* HoAuSn (F-43m, cubic): DFT-r2SCAN Ho root mean square displacement (1D RMSD) at 0 K 0.033 Å, Au root mean square displacement (1D RMSD) at 0 K 0.033 Å, Sn root mean square displacement (1D RMSD) at 0 K 0.035 Å
* BaAl2TeO6 (C2/c, monoclinic), T = 300 K: DFT-r2SCAN Λ_median of heat-carrying phonons 19 nm, median group velocity of heat-carrying phonons 2.7 km/s, median phonon lifetime (heat-carrying modes) 7.6 ps
* Y2MgZrO6 (P21/c, monoclinic), electrons: HSE06+SOC maximum power factor per unit relaxation time (PF/τ) at 300 K 4.5 ×10¹⁰ W/(m K² s), maximum power factor per unit relaxation time (PF/τ) at 600 K 10 ×10¹⁰ W/(m K² s), maximum power factor per unit relaxation time (PF/τ) at 900 K 15 ×10¹⁰ W/(m K² s)
* Bi2Se2S (R-3m), at 300 K: r2SCAN+rVV10 cubic anharmonic force as a percentage of the harmonic force at classical thermal displacements 18, % of heat-carrying phonon scattering from 4ph processes 8, coherence contribution to lattice thermal conductivity in percent 6
* Ge4TeSe3 (Pmn21), electrons: HSE06+SOC S at carrier concentration 1e+18 cm⁻³ and T = 900 K -209 μV K⁻¹, S at carrier concentration 1e+19 cm⁻³ and T = 900 K -440 μV K⁻¹, S at carrier concentration 1e+20 cm⁻³ and T = 900 K -265 μV K⁻¹, S at carrier concentration 1e+21 cm⁻³ and T = 900 K -128 μV K⁻¹
* ordered CuGa0.5Al0.5O2 (P-3m1, trigonal): DFT-r2SCAN static dielectric constant κ 9.4
* Ca4GeP4 (P42/nmc, tetragonal): DFT-r2SCAN max. phonon frequency 375 cm-1, maximum ω_LO(Γ) 375 cm-1, average phonon frequency 198 cm-1, Debye temperature from the first moment of the phonon density of states 379 K, widest phononic band gap 43 cm-1, zero-point energy (ZPE) 36.8 meV per atom
* Sr2Hf3S8 (C2/m): r2SCAN+rVV10 shortest Hf–S distance 2.48 Å, shortest Sr–S distance 2.92 Å
* parawollastonite (CaSiO3) (P21/c), at 300 K: DFT-r2SCAN wavenumber below which modes carry 50% of the heat in a polycrystal with 100 nm grains 76 cm-1, wavenumber below which modes carry 90% of the heat in a polycrystal with 100 nm grains 280 cm-1
* BaAu2SiSe3S (P1, triclinic), electrons: r2SCAN+SOC S at carrier concentration 1e+18 cm⁻³ and T = 300 K -339 μV K⁻¹, S at carrier concentration 1e+19 cm⁻³ and T = 300 K -156 μV K⁻¹, S at carrier concentration 1e+20 cm⁻³ and T = 300 K -46 μV K⁻¹
* Y3O4Br (Cmcm, orthorhombic), T = 600 K: DFT-r2SCAN Λ_median of heat-carrying phonons 5.0 nm, median group velocity of heat-carrying phonons 2.5 km/s, median phonon lifetime (heat-carrying modes) 2.3 ps
* marcasite-type FeP2 (Pnnm, orthorhombic), T = 600 K: DFT-r2SCAN phonon frequency below which 50% of the heat is carried 203 cm-1, phonon frequency below which 90% of the heat is carried 335 cm-1
* Mg6HfO8 (Fm-3m, cubic), holes: HSE06+SOC maximum power factor per unit relaxation time (PF/τ) at 300 K 26 ×10¹⁰ W/(m K² s), maximum power factor per unit relaxation time (PF/τ) at 600 K 35 ×10¹⁰ W/(m K² s), maximum power factor per unit relaxation time (PF/τ) at 900 K 38 ×10¹⁰ W/(m K² s)
* Mn2VO6 (P42/mnm, tetragonal), T = 600 K: r2SCAN+U cubic anharmonic force as a percentage of the harmonic force at classical thermal displacements 19, % of heat-carrying phonon scattering from 4ph processes 9, coherence contribution to lattice thermal conductivity in percent 8
* CsNbB2O6 (Pmn21, orthorhombic): DFT-r2SCAN calculated energy gap 3.81 eV
* Sr2ZnAsP (Cmc21, orthorhombic): r2SCAN+rVV10 and r2SCAN elastic constant C11 114 GPa, elastic constant C12 32.8 GPa, elastic constant C13 31.3 GPa, elastic constant C22 76.4 GPa, elastic constant C23 36.9 GPa, elastic constant C33 74.0 GPa